DFT results

compound & system & theory & remark & result \\
\hline
gaseous HfCl4(NCMe) & name: (acetonitrile)tetrachlorohafnium & ωB97M-V//ωB97X-D3(BJ) & - & Cl 3p component of the MO emptied upon vertical ionization 99 %; RMS radius of the orbital vacated by vertical ionization 2.2 angstrom \\
gaseous LaCl3(NCMe) & name: (acetonitrile)trichlorolanthanum & ωB97M-V//ωB97X-D3(BJ) & - & Cl 3p component of the MO emptied upon vertical ionization 96 %; RMS radius of the orbital vacated by vertical ionization 2.7 angstrom \\
gaseous Al(SiCl3)Cl2 & name: dichloro(trichlorosilyl)aluminium & ωB97M-V//ωB97X-D3(BJ) & - & Cl 3p component of the MO emptied upon vertical ionization 62 %; Si 3p component of the MO emptied upon vertical ionization 13 %; Al 3s component of the MO emptied upon vertical ionization 7 %; Al 3p component of the MO emptied upon vertical ionization 6 %; Si 3s component of the MO emptied upon vertical ionization 6 %; proportion of the orbital vacated on vertical ionisation lying outside the occupied shells of the free atoms 6 % \\
gaseous W(iPr)Cl5 & name: pentachloro(isopropyl)tungsten & ωB97M-V//ωB97X-D3(BJ) & - & Cl 3p component of the MO emptied upon vertical ionization 41 %; C 2p component of the MO emptied upon vertical ionization 31 %; W 5d component of the MO emptied upon vertical ionization 18 %; H 1s component of the MO emptied upon vertical ionization 7 %; RMS radius of the orbital vacated by vertical ionization 2.2 angstrom \\
gaseous YCl3(NCMe) & name: (acetonitrile)trichloroyttrium & ωB97M-V//ωB97X-D3(BJ) & - & Cl 3p component of the MO emptied upon vertical ionization 100 %; RMS radius of the orbital vacated by vertical ionization 2.6 angstrom \\
gaseous IrFCl3 & name: trichlorofluoroiridium & ωB97M-V//ωB97X-D3(BJ) & spin-contaminated & Cl 3p component of the MO emptied upon vertical ionization 72 %; Ir 5d component of the MO emptied upon vertical ionization 28 %; RMS radius of the orbital vacated by vertical ionization 1.8 angstrom \\
gaseous AgCl(PH3) & name: chloro(phosphine)silver & ωB97M-V//ωB97X-D3(BJ) & - & Cl 3p component of the MO emptied upon vertical ionization 91 %; Ag 4d component of the MO emptied upon vertical ionization 7 %; RMS radius of the orbital vacated by vertical ionization 1.4 angstrom \\
gaseous NiCl2(py) & name: dichloro(pyridine)nickel & ωB97M-V//ωB97X-D3(BJ) & - & Cl 3p component of the MO emptied upon vertical ionization 66 %; Ni 3d component of the MO emptied upon vertical ionization 33 %; RMS radius of the orbital vacated by vertical ionization 2.0 angstrom \\
gaseous NbCl5(CO) & name: carbonylpentachloroniobium & ωB97M-V//ωB97X-D3(BJ) & - & Cl 3p component of the MO emptied upon vertical ionization 100 %; RMS radius of the orbital vacated by vertical ionization 2.4 angstrom \\
gaseous PCl4 & name: phosphorus tetrachloride & ωB97M-V//ωB97X-D3(BJ) & - & Cl 3p component of the MO emptied upon vertical ionization 57 %; P 3s component of the MO emptied upon vertical ionization 21 %; P 3p component of the MO emptied upon vertical ionization 18 %; RMS radius of the orbital vacated by vertical ionization 2.1 angstrom \\
gaseous CuCl2 & name: copper dichloride & ωB97M-V//ωB97X-D3(BJ) & - & Cl 3p component of the MO emptied upon vertical ionization 77 %; Cu 3d component of the MO emptied upon vertical ionization 22 %; RMS radius of the orbital vacated by vertical ionization 2.0 angstrom \\
gaseous SnCl2(py) & name: dichloro(pyridine)tin & ωB97M-V//ωB97X-D3(BJ) & - & Cl 3p component of the MO emptied upon vertical ionization 37 %; Sn 5s component of the MO emptied upon vertical ionization 31 %; Sn 5p component of the MO emptied upon vertical ionization 24 %; RMS radius of the orbital vacated by vertical ionization 2.1 angstrom \\
gaseous HCl & name: hydrogen chloride & ωB97M-V//ωB97X-D3(BJ) & - & Cl 3p component of the MO emptied upon vertical ionization 100 %; RMS radius of the orbital vacated by vertical ionization 1.1 angstrom \\
gaseous [TaCl5]2 & name: tantalum pentachloride dimer & ωB97M-V//ωB97X-D3(BJ) & - & Cl 3p component of the MO emptied upon vertical ionization 98 %; RMS radius of the orbital vacated by vertical ionization 2.7 angstrom \\
gaseous POCl2 & name: dichlorooxophosphorus & ωB97M-V//ωB97X-D3(BJ) & - & Cl 3p component of the MO emptied upon vertical ionization 31 %; P 3p component of the MO emptied upon vertical ionization 23 %; O 2p component of the MO emptied upon vertical ionization 23 %; P 3s component of the MO emptied upon vertical ionization 19 %; proportion of the orbital vacated on vertical ionisation lying outside the occupied shells of the free atoms 5 %; RMS radius of the orbital vacated by vertical ionization 1.8 angstrom \\
gaseous Cl2O & name: dichlorine monoxide & ωB97M-V//ωB97X-D3(BJ) & - & Cl 3p component of the MO emptied upon vertical ionization 57 %; O 2p component of the MO emptied upon vertical ionization 43 %; RMS radius of the orbital vacated by vertical ionization 1.6 angstrom \\
gaseous CHCl=CHCl & name: (Z)-1,2-dichloroethylene & ωB97M-V//ωB97X-D3(BJ) & - & Cl 3p component of the MO emptied upon vertical ionization 49 %; C 2p component of the MO emptied upon vertical ionization 48 %; RMS radius of the orbital vacated by vertical ionization 1.8 angstrom \\
gaseous GeMe3Cl & name: chlorotrimethylgermane & ωB97M-V//ωB97X-D3(BJ) & - & Cl 3p component of the MO emptied upon vertical ionization 44 %; C 2p component of the MO emptied upon vertical ionization 41 %; Ge 4p component of the MO emptied upon vertical ionization 6 %; H 1s component of the MO emptied upon vertical ionization 4 %; RMS radius of the orbital vacated by vertical ionization 2.1 angstrom \\
gaseous AgCl(CO) & name: carbonylchlorosilver & ωB97M-V//ωB97X-D3(BJ) & - & Cl 3p component of the MO emptied upon vertical ionization 92 %; Ag 4d component of the MO emptied upon vertical ionization 6 %; RMS radius of the orbital vacated by vertical ionization 1.4 angstrom \\
gaseous PbCl3 & name: lead trichloride & ωB97M-V//ωB97X-D3(BJ) & - & Cl 3p component of the MO emptied upon vertical ionization 58 %; Pb 6s component of the MO emptied upon vertical ionization 25 %; Pb 6p component of the MO emptied upon vertical ionization 14 %; RMS radius of the orbital vacated by vertical ionization 2.3 angstrom \\
gaseous SnCl3 & name: tin trichloride & ωB97M-V//ωB97X-D3(BJ) & - & Cl 3p component of the MO emptied upon vertical ionization 44 %; Sn 5s component of the MO emptied upon vertical ionization 28 %; Sn 5p component of the MO emptied upon vertical ionization 24 %; RMS radius of the orbital vacated by vertical ionization 2.1 angstrom \\
gaseous YCl3(NHMe2) & name: trichloro(dimethylamine)yttrium & ωB97M-V//ωB97X-D3(BJ) & - & Cl 3p component of the MO emptied upon vertical ionization 99 %; RMS radius of the orbital vacated by vertical ionization 2.7 angstrom \\
gaseous BFCl2 & name: dichlorofluoroborane & ωB97M-V//ωB97X-D3(BJ) & - & Cl 3p component of the MO emptied upon vertical ionization 98 %; RMS radius of the orbital vacated by vertical ionization 1.9 angstrom \\
gaseous CdCl2 & name: cadmium dichloride & ωB97M-V//ωB97X-D3(BJ) & - & Cl 3p component of the MO emptied upon vertical ionization 97 %; RMS radius of the orbital vacated by vertical ionization 2.5 angstrom \\